Simulation summary

According to BEEF-vdW on rescaled rev-vdW-DF2 geometries, subsurface H interstitial in Ir(100) (1.7 hydrogen atoms per nm², in the most stable of the sites lying 2.15 to 4.3 Å under the surface) (remark: the same calculation in rev-vdW-DF2 missed its lab check on pure metals; the real surface reconstructs, unlike this one; reference state: not fully relaxed) has a ΔE relative to on-surface H of 1.54 eV.